crystal	space group	method	theoretical band gap [eV]
spinel ZnGa2O4	Fd-3m	HSE06@PBE	4.30